Calculated properties

Crystal & Symmetry & Functional & Density of states within about 0.2 eV of the Fermi level [states/eV per atom] & Mean Fermi velocity [10⁵ m/s] \\
\hline
AuPdSn$_2$ & P$\bar{3}$m1 & DFT-PBEsol & 0.336 & 10.14 \\
AgNiSbCl & R3m & DFT-PBEsol & 0.559 & 3.394 \\